CuPt₆Fe₅ [No. 65] by r²SCAN -> volume 14 Å³ per atom
GdCu₃O₆H₆Cl₃ [No. 164] by r2SCAN+U -> volume 12 Å³ per atom
Np₂H₂IBr₃ [No. 156] by r2SCAN+rVV10 -> volume 25 Å³ per atom
ScCu4In [F-43m] by r²SCAN -> volume 14 Å³ per atom
Au₃Ag₂Ba₃ [No. 63] by r²SCAN -> volume 30 Å³ per atom
Fe15GaAl4 [P4/mmm] by r²SCAN -> volume 12 Å³ per atom
UIn₂Br₂Cl₄ [No. 12] by r2SCAN+U -> volume 35 Å³ per atom
Pb₂Rb₃Br₅Cl₂ [No. 139] by r2SCAN+rVV10 -> volume 40 Å³ per atom